The point defect W_Nb in niobium oxide NbO [Pm-3m] (4.17% W substitution) was studied in HISS, where its density of states within about 0.4 eV of the Fermi level equals 0.238 states/eV per atom. The neutral point defect Ca_La in Ca-La-Co compound CaLaCo4 [F-43m] (cell size N_atoms = 24) was studied in r²SCAN-L, where its density of states within about 0.4 eV of the Fermi level equals 1.036 states/eV per atom, its spin polarisation near the Fermi level equals -60.81 %, its net spin moment of the cell equals 18.67 μB and its largest spin moment on one atom equals 1.475 μB. The point defect In_Sc (6-fold site) in scandium chloride Sc7Cl12 [R-3] (1 in every 14 substituted) was studied in r²SCAN+SOC, where its density of states within about 0.4 eV of the Fermi level equals 0.671 states/eV per atom. AlTi4SiN2 [P-6m2] was studied in r²SCAN+D3(BJ)-ATM, where its density of states within about 0.4 eV of the Fermi level equals 0.419 states/eV per atom. Within r2SCAN meta-GGA, the Sc-Au-Ga compound Sc6Au5Ga [C2/m] is found to have a density of states within about 0.4 eV of the Fermi level of 0.666 states/eV per atom. Within HISS, a neutral Sn-on-Mg antisite (5-fold site) in SrMg2Sn2 [P4/nmm] (30-atom cell) is found to have a density of states within about 0.4 eV of the Fermi level of 0.176 states/eV per atom. Within DFT (PBEsol), the neutral point defect V_Zn in palladium zinc phosphide Pd8Zn2P [P4/mmm] (cell size N_atoms = 44) is found to have a density of states within about 0.4 eV of the Fermi level of 0.728 states/eV per atom. Within DFT (PBEsol), the neutral point defect H_i in cobalt gold telluride Co2AuTe4 [I41/amd] (cell size N_atoms = 28) is found to have a density of states within about 0.4 eV of the Fermi level of 0.410 states/eV per atom. Zn substituting for In in HfAu2In [Fm-3m] (1 in 8) was studied in r2SCAN meta-GGA, where its density of states within about 0.4 eV of the Fermi level equals 0.267 states/eV per atom. Within r2SCAN meta-GGA, the point defect Bi_Zr (next to 6 N) in Zr2Hf2CN3 [P3m1] (1 in every 8 substituted) is found to have a density of states within about 0.4 eV of the Fermi level of 0.252 states/eV per atom. Within rev-vdW-DF2, the neutral point defect Po_i in LaPo [Fm-3m] (cell size N_atoms = 32) is found to have a density of states within about 0.4 eV of the Fermi level of 0.665 states/eV per atom. A neutral Y-on-Cu antisite in Y2Ni4CuP3 [P-4m2] (40-atom cell) was studied in HSE06 hybrid DFT, where its density of states within about 0.4 eV of the Fermi level equals 0.308 states/eV per atom.